DFT results

Formula	Space group	Theory	Remark	Result
Ir16Sr7LiO48	Cm	r²SCAN	-	largest atomic magnetic moment 0.69 μ_B; energy of the lowest non-ferromagnetic order relative to the ferromagnetic state -4 meV per magnetic atom
IrCsO3	P63/mmc	r²SCAN	-	largest atomic magnetic moment 0.51 μ_B; saturation magnetization 0.00 T
Ca11ZrC24	P-1	r²SCAN	-	largest atomic magnetic moment 0.18 μ_B; saturation magnetization 0.00 T; energy of the lowest non-ferromagnetic order relative to the ferromagnetic state -20 meV per magnetic atom
Ni6Co6MnB	R-3	r²SCAN	-	largest atomic magnetic moment 3.62 μ_B; saturation magnetization 1.37 T; magnitude of the spin polarization at the Fermi level 69 %; energy of the lowest non-ferromagnetic order relative to the ferromagnetic state 43 meV per magnetic atom
Ni2LuO5	Pbam	r²SCAN+U	-	largest atomic magnetic moment 0.93 μ_B; saturation magnetization 0.00 T; energy of the lowest non-ferromagnetic order relative to the ferromagnetic state -6 meV per magnetic atom
V5N6	P63/mcm	r²SCAN-L	-	largest atomic magnetic moment 0.42 μ_B; saturation magnetization 0.11 T; magnitude of the spin polarization at the Fermi level 54 %; energy of the lowest non-ferromagnetic order relative to the ferromagnetic state 4 meV per magnetic atom
Y10CsO10	P4/nmm	r²SCAN+rVV10	-	largest atomic magnetic moment 0.13 μ_B; saturation magnetization 0.02 T; magnitude of the spin polarization at the Fermi level 3 %
SnW13V3As	Amm2	r²SCAN	the magnetic order is undecided	largest atomic magnetic moment 0.59 μ_B; saturation magnetization 0.00 T; magnitude of the spin polarization at the Fermi level 0.00 %; energy of the lowest non-ferromagnetic order relative to the ferromagnetic state -1 meV per magnetic atom
Ir2RhCo3	P-62m	r²SCAN	-	largest atomic magnetic moment 2.16 μ_B; saturation magnetization 1.19 T; magnitude of the spin polarization at the Fermi level 52 %; energy of the lowest non-ferromagnetic order relative to the ferromagnetic state 69.3 meV per magnetic atom
Sr4AgTe5	P3m1	r²SCAN	the magnetic order is undecided	largest atomic magnetic moment 0.15 μ_B; saturation magnetization 0.01 T; magnitude of the spin polarization at the Fermi level 27 %; energy of the lowest non-ferromagnetic order relative to the ferromagnetic state -0.4 meV per magnetic atom
HgKB2CN	Cm	r²SCAN+rVV10	the magnetic order is undecided	largest atomic magnetic moment 0.06 μ_B; saturation magnetization 0.02 T; magnitude of the spin polarization at the Fermi level 1 %
Sn4Co	Ccce	r²SCAN	the magnetic order is undecided	largest atomic magnetic moment 0.50 μ_B; saturation magnetization 0.00 T; magnitude of the spin polarization at the Fermi level 0.00 %; energy of the lowest non-ferromagnetic order relative to the ferromagnetic state -2 meV per magnetic atom